Computed values

1. HfZr6C2N5 (Imm2), B substituting for N (site 4 of 5), 1 in 10: HSEsol average DOS within approximately ±0.4 eV of the Fermi level 0.219 states/eV per atom